First-principles data

- Sr2InVO6 (space group Fm-3m, No. 225), +2.25% shear strain between [110] and [001]: PBE0 calculated direct band gap 3.921 eV
- ordered Mg0.2Cd0.2Zn0.6Se (space group R3m, No. 160): PET-OMat-S (machine-learned potential) lowest zone-centre optic mode frequency (negative when imaginary) 30.08 cm^-1
- Fe4Ni (space group I4/mmm, No. 139): PET-OMat-S (machine-learned potential) VRH shear modulus G 55.18 GPa, E_Hill 146.7 GPa, elastic constant C11 172.1 GPa, elastic constant C12 138.6 GPa, elastic constant C13 119.6 GPa, elastic constant C33 187.4 GPa
- ZrPtS4 (space group C2/m, No. 12): PET-OMAD-S+D3(BJ) (machine-learned potential) mean atomic volume 18.7 A^3/atom